DFT (PBEsol) run on Sc₃TiZn₄ (P4/mmm) finished: electronic density of states near the Fermi level (within about 0.2 eV) = 0.963 states/eV per atom, G_Hill = 47.60 GPa, Young's modulus (Voigt–Reuss–Hill average) = 121.8 GPa, elastic tensor component C11 = 120.7 GPa, elastic tensor component C12 = 78.20 GPa, elastic tensor component C13 = 76.86 GPa
DFT (PBEsol) run on Sc₂AuAl (P4/mmm) finished: electronic density of states near the Fermi level (within about 0.2 eV) = 0.659 states/eV per atom, average vF = 3.394 10⁵ m/s, direction-averaged Drude plasma frequency = 3.939 eV, bare in-plane plasma frequency ωp,ab = 3.694 eV, ωp ∥ c = 4.388 eV, direction-averaged ρλ = 15.04 10⁻¹⁶ Ω m²